Computed values

Compound; Space group; Case; Theory; Remark; D(E) averaged from about 0.4 eV below to about 0.4 eV above E_F [states/eV per atom]
CoIrSi; No. 129; silver-on-iridium substitution (AgIr), site fraction 1/8; HSE06; doubtful: a missing or small moment may come from starting with too little spin, or none; 0.508
ordered Ta0.2Nb1.8C; No. 156; silicon-on-carbon substitution (SiC) (site 5 of 5), dopant: Si, 6.67%; HSE06; -; 0.291